First-principles data

## InGaZnO4 [P2/m], F on O's site next to interstitial F, with its cations ordered, on the O site with 2 Ga + 2 Zn neighbours at a mean 1.99 Å, net spin 2 μB at charge +2 and 1 μB at charge +1, in a metastable form at charge +1
DD-r2SCAN results
mass-weighted displacement ΔQ between the charge states (+2/+1): 3.31 amu^½ Å
largest displacement of an atom between the charge states (+2/+1): 0.19 Å

## 4H-carborundum, N atom occupying a C lattice site adjacent to the C vacancy, on a hexagonal C lattice site and a quasi-cubic C lattice site, respectively, total spin moment 1 μB in the +2 charge state and 0 μB in the +1 charge state
HISS results
remark: the pair isn't bound at some charges
mass-weighted displacement ΔQ between the charge states (+2/+1): 2.92 amu^½ Å
largest displacement of an atom between the charge states (+2/+1): 0.27 Å

## monoclinic HfO2 [P21/c], Ti on Hf's site next to a vacancy of O, on the O site with 3 Hf neighbours at a mean 2.08 Å, net spin 2 μB at charge 0 and 1 μB at charge -1, in a metastable form at charge -1
HSE results
mass-weighted displacement ΔQ between the charge states (0/-1): 3.26 amu^½ Å
largest displacement of an atom between the charge states (0/-1): 0.19 Å

## diamond cubic elemental silicon [Fd-3m], As at a substitutional site adjacent to the Si self-interstitial, spin state with total moment 1 μB for defect charge 0 and 0 μB for defect charge -1
DD-r2SCAN results
remark: it has rearranged away from the named sites
mass-weighted displacement ΔQ between the charge states (0/-1): 5.57 amu^½ Å
largest displacement of an atom between the charge states (0/-1): 0.61 Å

## wurtzite gallium mononitride [P6_3mc], In atom occupying a Ga lattice site adjacent to the Ga vacancy, N↑ − N↓ equivalent to 2 μB at q = -1 and 1 μB at q = -2, higher-lying local minimum at q = -2
HISS results
mass-weighted displacement ΔQ between the charge states (-1/-2): 1.73 amu^½ Å
largest displacement of an atom between the charge states (-1/-2): 0.11 Å

## low quartz (silicon(IV) oxide), Zr atom occupying a Si lattice site adjacent to the O vacancy, N↑ − N↓ equivalent to 0 μB at q = +2 and 1 μB at q = +1, higher-lying local minimum at q = +1
DD-r2SCAN results
remark: it has rearranged away from the named sites; one charge is never the lowest (negative U); an unsure charge correction
mass-weighted displacement ΔQ between the charge states (+2/+1): 17.79 amu^½ Å
largest displacement of an atom between the charge states (+2/+1): 1.77 Å

## monoclinic zirconium oxide, Pb atom occupying a Zr lattice site, spin state with total moment 1 μB for defect charge -1 and 0 μB for defect charge -2
HSE results
remark: one charge is never the lowest (negative U)
mass-weighted displacement ΔQ between the charge states (-1/-2): 1.65 amu^½ Å
largest displacement of an atom between the charge states (-1/-2): 0.15 Å

## ordered Hf0.5Zr0.5O2 [Pc], C atom occupying an O lattice site, O site, 2 Hf + 2 Zr neighbours at a mean 2.19 Å, net moment 0 μB at charge +2 and 1 μB at charge +1, metastable form at charge +1
HISS results
remark: it has rearranged away from the named sites; one charge is never the lowest (negative U)
mass-weighted displacement ΔQ between the charge states (+2/+1): 3.30 amu^½ Å
largest displacement of an atom between the charge states (+2/+1): 0.22 Å